Computed values

compound  symmetry  case  method  remark  result
CaAg2SnS4(1 0 0) surface  I-42m, No. 121  9.2 Å film  optB88-vdW  doubtful: it includes the strain energy of another functional's geometry  surface energy 0.79 J/m2
LiMoOsAl(1 1 0) surface  F-43m, No. 216  10.6 Å film  HSE06  -  work function 4.11 eV
Ba2Rh3PdSb4  C222, No. 21  antimony-site arsenic (As_Sb) (site 2 of 3), 1 in 12  HSE06  -  substitution energy 0.12 eV
EuCdSn  P63mc  -  HISS  -  spin polarisation near the Fermi level 38.54 %; largest spin moment on one atom 6.998 μB
PtZn3  Pm-3m  neutral Zn vacancy, 32-atom cell  rev-vdW-DF2  -  density of states within about 0.4 eV of the Fermi level 0.316 states/eV per atom
Mg3La4Y  P4/mmm  Sr substituting for Y, 1 in 4  r²SCAN  -  density of states within about 0.4 eV of the Fermi level 1.143 states/eV per atom
LaScNi2Sn2  P-3m1  (10-10) surface, 7.6 Å film  r²SCAN  -  mean distance to the nearest neighbour 2.668 Å; distance between the film's outermost nuclei 6.655 Å; shortest distance between two atoms 2.465 Å
NiSnSb2  P3m1, No. 156  -  PBEsol  -  lattice constant a 4.092 Å; lattice constant c 7.563 Å; density 6.372 g/cm³; mean distance to the nearest neighbour 2.542 Å; shortest distance between two atoms 2.439 Å
Hf2Fe3Sn(10-10) surface  P6_3/mmc, No. 194  8.8 Å film  r²SCAN+SOC  -  work function 3.97 eV
FeAl6  Cmcm  Hf substituting for Al (site 2 of 3), 1 in 24  r²SCAN+SOC  -  substitution energy -0.25 eV
SrIr2Zn  R-3m, No. 166  neutral strontium self-interstitial (Sr_i), 32-atom cell  optPBE-vdW  -  density of states within about 0.4 eV of the Fermi level 0.697 states/eV per atom
Ca2Pt3CuGa4  P-4m2, No. 115  calcium-site sodium (Na_Ca), 1 in 8  HSEsol  -  density of states within about 0.4 eV of the Fermi level 0.353 states/eV per atom